{"compound": "Sc₂Al in amorphous form", "system": "amorphized by a melt-quench cycle", "method": "GGA-PBEsol", "remark": "a learned potential made the glass", "mass density ρ [g cm⁻³]": 3.03, "volume change from the P63/mmc crystal with as many atoms (uncertain by 0.5 points or more) [%]": 3.2}
{"compound": "cubic hafnium mononitride", "space_group": "Fm-3m", "system": "Cu randomly substituted for Hf, 6% of Hf sites, equivalent to 2.9 per 100 total lattice sites", "method": "GGA-PBEsol", "calculated density [g cm⁻³]": 13.6, "volume dilatation referred to a perfect lattice of as many sites (uncertain by no less than 0.5 percentage points) [%]": -0.1}
{"compound": "Ta", "space_group": "Im-3m", "system": "randomly placed Nb atoms on Ta sites, 6.0 per 100 lattice sites", "method": "GGA-PBEsol", "calculated density [g cm⁻³]": 16.6, "volume dilatation referred to a perfect lattice of as many sites (uncertain by no less than 0.5 percentage points) [%]": 0.0}
{"compound": "Mo₄₈Si₁₂O₄₀ in amorphous form", "system": "amorphized by a melt-quench cycle", "method": "GGA-PBEsol", "remark": "its elements have begun to separate, so it may depend on the cell's size; a learned potential made the glass", "mass density ρ [g cm⁻³]": 7.06}